Task: estimate the HSE06 on r2SCAN geometries result for an O atom (bonded to 1 In and 2 Ga; to 2 In and 2 Ga without the defect; 2.71 Å from the defect) at an O vacancy holding one H (charge -1; as H on metal; the missing O was bonded to 2 In and 2 Ga; nearest metals Ga at 2.1 Å, In at 2.4 Å, Ga at 2.4 Å, In at 2.8 Å and In at 3.2 Å) in amorphous InGaZnO4 generated with a cooling rate of 270 K/ps (remark: such values missed their lab check; a learned potential made the glass; it may ionize in a larger cell; metals trap two of the electrons, and in HSE06 such forms are almost never as stable as charge +1; includes a lasting rearrangement of the glass).
Answer: ¹⁷O QCC (C_Q) 3.43 MHz

Q: What does HSE06 on r2SCAN geometries give for an O atom (bonded to 2 In, 1 Ga and 1 Zn at 1.87 to 2.22 Å) in amorphous mixed oxide of indium, gallium and zinc in the atomic proportions 4:2:3 (non-defective cell, melt-quench realization 3) (remark: such values missed their lab check; a learned potential made the glass)?
A: The ¹⁷O QCC (C_Q) is 3.01 MHz.